Within HSE, the In_{Ga}–V_{Ga} complex in GaN (gallium mononitride) (charge 0, spin 3/2, about Cs symmetry, nucleus: Ga with 4 N at 1.92 to 1.95 Å, 5.2 Å from the atom with the most spin, mean of 2 alike) is found to have a ⁶⁹Ga quadrupole coupling constant of 10.5 MHz, an asymmetry of the EFG tensor of 0.28, a Voronoi spin population of the atom of -0.006 electrons, a s-projected spin magnetization within the atom's PAW sphere of -0.005 electrons, a p contribution to the site's PAW-sphere spin magnetisation of -0.010 electrons and a N_d↑ − N_d↓ in the atom's PAW sphere of 0.008 electrons. splitting of chemisorbed CHNH₂ into adsorbed CNH₂ and a hydrogen adatom on Al-terminated Ni₂Al₃(101̄1) was studied in harmonic transition-state theory on rev-vdW-DF2 (remark: this method missed its lab check on barriers), where its log₁₀ of the forward rate constant k_f (s⁻¹) at 200 °C equals -0.7, its log₁₀ of the forward rate constant k_f (s⁻¹) at 300 °C equals 1.8, its log₁₀ of the forward rate constant k_f (s⁻¹) at 400 °C equals 3.6 and its log10 of the reverse rate coefficient in s⁻¹ per surface site at 300 °C, for unit coverages of the reacting species equals 0.8. Within RPBE on r2SCAN geometries, Mo migration by the vacancy mechanism in Hf (space group P63/mmc) (on Hf's site, paired with a vacancy of Hf) (remark: not checked against measurements) is found to have a barrier to migration parallel to the (001) plane of 0.61 eV, an upper-bound activation energy for migration in three dimensions of 0.66 eV, a highest transition-state energy among the impurity hops, referenced to the ground-state impurity–vacancy complex of 0.61 eV and a binding energy of the solute–vacancy pair (positive values mean binding) of 0.13 eV. atomic F adsorbed on Ru/Si-terminated CsCl-type RuSi(110) precovered with 14.4 F per nm² (0.97 nm² surface supercell) was studied in rev-vdW-DF2 (remark: this method missed its lab check on clean surfaces; the surface itself rearranges; the layer rearranges into a lower form than its reference; an adsorbed state may be short-lived; the layer has a lower arrangement that the search missed; the search may have missed a lower arrangement of the layer; may include a further rebuilding of the surface; the layer is metastable), where its E_ad (negative = bound) equals -4.23 eV. The recoil ejection of H from the surface of hydroxylated α-cristobalite SiO₂(101) (4.9 OH/nm², as single silanols) with 3.7 HCl/nm² added (kick along the outward normal to the H atom and not to its ligands, which has 1 H-Cl bond to the surface or its ligands and lies 0.40 Å below the highest atom, 1.63 nm² cell at 0 K) was studied in r2SCAN molecular dynamics (remark: not checked against measurements), where its outward E_kin of H after escape (estimate for 6.118 eV recoil) equals 0.07 eV and its outward E_kin of H after escape (estimate for 6.468 eV recoil) equals 0.69 eV. Within HSE06 ΔSCF on r2SCAN geometries, a Zn atom (with a share of the trapped electrons; neighbours O at 1.98, 2.08 and 2.16 Å; nearest metal Zn at 2.58 Å; 1.58 Å from the defect) at an O vacancy with one H 2.2 Å away (charge -1; as H on metal; the missing O was bonded to 4 Zn; the metals nearest to the vacant site are Zn at 1.6 Å, Zn at 1.6 Å, Zn at 1.9 Å, Zn at 2.3 Å and Zn at 3.4 Å) in amorphous In-Zn oxide (In:Zn = 1:5) (remark: not checked against measurements; a learned potential made the glass; it may ionize in a larger cell; metals trap two of the electrons, and in HSE06 such forms are almost never as stable as charge +1; without the cell's charged background, about 0.2 eV higher per unit of positive charge) is found to have a Zn 2p chemical shift in binding energy, referenced to the average of all Zn sites in the defect-free film of 0.23 eV. Mg on Al's site next to Y on Al's site in wurtzite AlN (space group P63mc) (charge 0, spin 1/2, about Cs symmetry, nucleus: N with 3 Al at 1.85 to 1.88 Å and 1 Y at 2.14 Å, 3.7 Å from the atom with the most spin, mean of 2 alike) was studied in HSE, where its p contribution to the site's PAW-sphere spin magnetisation equals 0.015 electrons. Within rev-vdW-DF2, the dissociation of adsorbed CH₃CH₂OH into CH₂CH₂OH* and H* on Ir(111) bearing 1.9 hexafluoroacetylacetonate per nm² (1.61 nm² cell, hfac: hexafluoroacetylacetonate) (remark: not checked against measurements) is found to have a reaction energy E_rxn, non-interacting separate adsorbates of 0.05 eV. Within RPBE//rev-vdW-DF2, scission of surface-bound CH₃C(O)₂CC(O)O into surface-bound CH₃C(O)O and CC(O)O on Rh(100) (remark: not checked against measurements) is found to have a reaction energy E_rxn, non-interacting separate adsorbates of -1.40 eV. the F-43m AlAs host with germanium incorporated at 1.56% of the aluminum lattice positions (3.4×10²⁰ cm⁻³) (non-SOC calculation, ordered array of neutral impurities, host at its undoped r2SCAN lattice constants) was studied in r²SCAN (remark: not checked against measurements), where its calculated mean in-gap impurity-band position ⟨E_IB⟩ − E_VBM (majority spin) equals 1.67 eV, its calculated lower edge of the majority-spin in-gap impurity band relative to the VBM equals 1.39 eV, its calculated upper edge of the majority-spin impurity band in the gap, measured from the valence band maximum equals 1.75 eV, its filling fraction of the dopant-induced majority-spin band in the gap equals 79 %, its fraction of the majority-spin in-gap impurity band localized on Ge equals 30 % and its in-gap IB weight on the NN atoms of Ge (majority spin, ↑) equals 43 %. The etch step *GeF + *O + HF(g) + HF(g) → *GeF-F + *O-H + HF(g) (HF splitting its H-F bond over GeF and O, with a second HF as the proton's relay) on fluorine-terminated rutile GeO₂(110), terminal F 5.6 nm⁻², bridging F 5.6 nm⁻² (1.07 nm² supercell) was studied in HSE06-D3(BJ)//r2SCAN+rVV10 (remark: not checked against measurements; other bonds change too; sensitive to the slab's thickness), where its E_rxn (non-interacting products minus non-interacting reactants) equals 1.26 eV, its energy of reaction from infinitely separated reactants to surface-bound products prior to desorption equals 1.07 eV and its desorption energy E_des of the volatile product equals 0.20 eV. Within rev-vdW-DF2, NH₂ on acac-precovered Ru(101̄5) (1.8 acac/nm²) (1.69 nm² cell, acac: acetylacetonate) (remark: this method missed its lab check on clean surfaces; the clean surface's cell may differ in width) is found to have an adsorption energy relative to that on the clean surface (positive = destabilized) of -0.10 eV. Within RPBE//rev-vdW-DF2, the reaction Ni(CH2CHCH2)(Cp)* → Ni(Cp)* + CH2CHCH2* on Ni/Si-terminated NiSi(111) precovered with 1.7 CH2CHCH2 per nm² (1.16 nm² surface supercell) (remark: only an estimate, as no saddle converged; it binds differently on the clean surface) is found to have a difference in gas-referenced transition-state energy between the covered and clean surfaces (covered − clean) of 0.25 eV. Within HSE, a Rh_{Si} center in β-trisilicon tetranitride (space group P6₃/m) (charge 0, spin 1/2, about Cs symmetry, nucleus: N with 2 Si at 1.73 Å and 1 Rh at 2.00 Å, 2.0 Å from the atom with the most spin) is found to have a p contribution to the site's PAW-sphere spin magnetisation of 0.034 electrons. atomic Cl on mixed-terminated (Al/Ni) NiAl(110) pre-dosed with 7.5 Cl per nm² (0.94 nm² surface supercell) was studied in rev-vdW-DF2, where its net charge of the adsorbed species by Bader analysis equals -0.72 e, its Δφ on adsorption equals 0.00 eV and its wavenumber of the stiffest harmonic adsorbate mode equals 219 cm⁻¹. Within r2SCAN ΔSCF, the O atom (of those within 4 Å) whose 1s level changes most at an O vacancy (charge +2) in amorphous In-Ga-Zn oxide (In:Ga:Zn = 2:1:1) (remark: not checked against measurements; a learned potential made the glass; without the cell's charged background, about 0.2 eV higher per unit of positive charge; some sites aren't minima in HSE06; some sites include a lasting rearrangement of the glass) is found to have an average O 1s chemical shift from the mean oxygen binding energy in the defect-free film (34 sites) of 0.39 eV, a XPS binding-energy shift of O 1s from the oxygen average in the defect-free film (lowest value among 34 sites) of -1.02 eV, an O 1s core-level binding energy shift relative to the O average in the defect-free film (maximum over 34 sites) of 1.11 eV, an O 1s core-level binding energy shift relative to the O average in the defect-free film, averaged over the 4 sites bonded to 2 In and 1 Ga of 0.38 eV and an average O 1s chemical shift for oxygen bonded to 2 In, 1 Ga and 1 Zn (4 sites, relative to the mean oxygen binding energy in the defect-free film) of 0.58 eV. A C atom (bonded to O and 2 C, and to As of the surface) of intact adsorbed hexafluoroacetylacetone (enol) on bare GaAs (110) substrate (adsorbed at an areal density of 0.74/nm²) was studied in r2SCAN ΔSCF on r2SCAN+rVV10 geometries (remark: its lab check passed, but had no case like this), where its BE(C 1s) relative to E_vac of the surface prior to adsorption (single-line experimental calibration) equals 291.56 eV. Mg substituted at the W position in non-crystalline Ru₄₆W₂₈N₂₆ (site-averaged) was studied in RPBE on r2SCAN geometries (remark: not checked against measurements; a learned potential made the glass; only 2 sites gave a value), where its E_sub (vs. bulk Mg and bulk W) equals -0.08 eV. Within HSE06 on r2SCAN geometries, an O atom (bonded to 4 In; 3.27 Å from the defect) at an O vacancy holding one H (charge -1; as H on metal; the missing O was bonded to 4 In; nearest metals In at 1.7 Å, In at 2.3 Å, In at 2.4 Å, In at 2.7 Å and In at 3.2 Å) in amorphous In-Ga-O with In:Ga = 3:1 (remark: such values missed their lab check; a learned potential made the glass; it may ionize in a larger cell; metals trap two of the electrons, and in HSE06 such forms are almost never as stable as charge +1) is found to have a ¹⁷O C_Q of 2.69 MHz. Within r2SCAN on HSE06 geometries, the F_{O}–Hf_{Y} complex in cubic yttrium sesquioxide (space group Ia3̄) (charge -2, spin 1, on the Y site with 6 O at a mean 2.28 Å, about C1 symmetry, nucleus: Y with 6 O at 2.24 to 2.39 Å, 3.79 Å from the atom with the most spin) (remark: hardly checked against measurements for such a metal; the orbital term is left out, and may be large; the isotropic part lacks core polarization) is found to have a ⁸⁹Y Fermi contact coupling a_iso of -9.60 MHz and an A_dip(⁸⁹Y) (A∥ = A_iso + 2A_dip) of -1.59 MHz. The Oᵢ–Oᵢ complex in bixbyite diindium trioxide (space group Ia3̄) (C1 geometry, q = -2) was studied in HSE06 at r2SCAN's lattice, where its smallest bond distance r(O–O) at the defect (single-k-point sampling, 80-site cell) equals 1.459 Å and its average O–In bond length over 4 neighbors, defect's O closest to In, 80-site supercell, single k-point equals 2.139 Å. Within rev-vdW-DF2//r2SCAN+rVV10, the reaction H2(g) + F* → H* + HF(g) (exchange with a surface group; the two bonds swap partners) at a surface Ge atom on Ge(001)-(2×1)-F surface (surface cell area 2.56 nm²) (remark: not checked against measurements) is found to have a transition-state energy relative to the adsorbed state of 1.41 eV, an E_TS relative to separated reactants of 1.35 eV, an E_b,rev referenced to the adsorbed products of 1.66 eV and an E_a,overall incl. desorption (largest energy increase from any state to a later one) of 1.41 eV. Within r2SCAN with a full core hole, an O atom (neighbours Zn at 2.01 Å (which has 3 O), In at 2.12 Å (5 O), In at 2.15 Å (6 O), In at 2.30 Å (6 O); 2.71 Å from the defect) at an O vacancy (charge 0; the missing O was bonded to 2 In, 1 Ga and 1 Zn; nearest metals Zn at 1.6 Å, Ga at 1.7 Å, In at 2.4 Å, In at 2.6 Å and In at 3.5 Å) in amorphous In-Ga-Zn oxide (In:Ga:Zn = 2:3:1) (1 eV broadening, energy scale calibrated to ZnO's measured peak) (remark: not checked against measurements; a learned potential made the glass) is found to have an O K-edge absorption cross section at the 1st of 2 peaks of 1.14 Mb and an O K-edge XANES peak height (absolute cross section, 2nd of 2 peaks) of 0.77 Mb. Within LAK on r2SCAN geometries, an O atom (bonded to 2 In and 1 Ga; 3.69 Å from the defect) at interstitial H (charge +1; as a hydroxyl; nearest metals Ga at 2.6 Å, Ga at 2.6 Å, Ga at 2.7 Å, Ga at 3.1 Å and In at 3.3 Å) in amorphous In-Ga-O with In:Ga = 1:2 (remark: such values missed their lab check; a learned potential made the glass; includes a lasting rearrangement of the glass) is found to have a ¹⁷O C_Q of 5.90 MHz. wurtzite CdS (P63mc) with Ga on 6.25% of the Cd sites (1.2×10²¹ cm⁻³) (periodic array of neutral dopants, at the undoped r2SCAN+rVV10 lattice, no spin-orbit coupling) was studied in LAK on r2SCAN geometries (remark: the same calculation in HSE06 missed its lab check; the Fermi level is uncertain), where its Fermi energy measured from the top of the valence band equals 3.037 eV and its absorption-edge blueshift equals 1.266 eV. Within LAK ΔSCF on r2SCAN geometries, an In atom (with a share of the trapped electrons; neighbours O at 2.12, 2.14, 2.15 and 2.22 Å; nearest metal In at 2.81 Å; 2.49 Å from the defect) at an O vacancy holding one H (charge -1; as H on metal; the missing O was bonded to 3 In and 1 Zn; nearest metals Zn at 2.1 Å, In at 2.3 Å, In at 2.5 Å, In at 2.5 Å and In at 2.8 Å) in low-density amorphous InGaZnO₄ (5.53 g/cm³) (remark: not checked against measurements; a learned potential made the glass; it may ionize in a larger cell; metals trap two of the electrons, and in HSE06 such forms are almost never as stable as charge +1; without the cell's charged background, about 0.2 eV higher per unit of positive charge) is found to have an In 3d chemical shift in binding energy, referenced to the average of all In sites in the defect-free film of -0.42 eV. Within RPBE on rescaled PBEsol geometries, an unsupported 1.7-nm-thick nanosheet with (101̄0) faces, made of Co (cobalt metal) (space group P6₃/mmc) (16 atomic layers, both surfaces Co-terminated and cleaved 0.71 Å above the next layer, T = 300 K, transport along [12̄10]) (remark: not checked against measurements) is found to have a ballistic-limit G/W of 24.3 G₀/nm, a conductance per unit cross-section in the ballistic limit of 1.08 ×10¹⁵ S/m², a specific ballistic conductance (G/A) divided by its bulk value of 1.01, a relative conductivity σ/σ_bulk (constant-τ approximation, same τ for both) of 1.01 and a percentage of ballistic conductance carried by majority-spin electrons of 46 %. Within r²SCAN, the Mg_{Si}–V_{C} complex in 4H-carborundum (space group P6₃mc) (4H polytype, charge -2, Cs symmetry, local vibrational mode: the highest of 3, mostly of atoms other than the defect's Mg, in a phonon gap) is found to have a fraction of the mode's kinetic energy on a C atom 2.10 Å from the defect's Mg atom (larger fraction of 2 such atoms) of 0.25, a mode KE fraction on one C at 2.10 Å from defect Mg (lower of 2 values) of 0.17 and a mode KE fraction on one C (2.16 Å from defect Mg) of 0.09. Ge on Zr's site next to Si on Zr's site in monoclinic ZrO2 (space group P21/c) (charge +1, spin 1/2, about C1 symmetry, nucleus: O with 1 Si at 1.67 Å and 2 Zr at 2.44 to 2.61 Å, 2.14 Å from the atom with the most spin) was studied in DD-PBE0 on HSE06 geometries, where its ¹⁷O Fermi contact term equals -68.3 MHz, its axial component of the ¹⁷O hyperfine tensor, (A∥ − A_iso)/2 equals -64.2 MHz, its nuclear quadrupole coupling constant of ¹⁷O equals 6.51 MHz and its Voronoi spin population of the atom equals 0.390 electrons. Within transition-state theory with Eckart tunneling on PW6B95-D3(BJ)//ωB97X-D3(BJ), the gas-phase reaction NH3 + SiCl(OSiH3)3 → HCl + Si(NH2)(OSiH3)3 (second reactant: a molecular model of a chloride; surface modeled: silica) (remark: not checked against measurements) is found to have a log₁₀ of the rate coefficient in cm³ molecule⁻¹ s⁻¹ at 100 °C in the high-pressure limit of -19.9, a log₁₀ of the rate coefficient in cm³ molecule⁻¹ s⁻¹ at 200 °C in the high-pressure limit of -18.7, a log₁₀ of the rate coefficient in cm³ molecule⁻¹ s⁻¹ at 300 °C in the high-pressure limit of -17.9 and a log₁₀ of the rate coefficient in cm³ molecule⁻¹ s⁻¹ at 400 °C in the high-pressure limit of -17.3. Within CCSD(T)//ωB97X-D3(BJ), the dissociation of HfF₄(OH₂) into HfF₃(OH₂) and F in the gas phase (remark: not checked against measurements) is found to have a BDE at 0 K of 7.00 eV. Within HSE06-D3(BJ) on r2SCAN+rVV10 geometries, a single CH₄ molecule on free-standing graphene with a 6-atom ring vacancy (remark: r2SCAN+rVV10 missed its lab check on the few such cases measured; the molecule can also react with the sheet) is found to have an adsorption energy E_ads in the physisorbed state (negative when bound) of -0.154 eV.